| compound | space group | method | electronic DOS in a window of about ±0.4 eV centered on the Fermi energy [states/eV per atom] |
|---|---|---|---|
| YRuIn3 | Pm-3m | DFT (PBEsol) | 0.440 |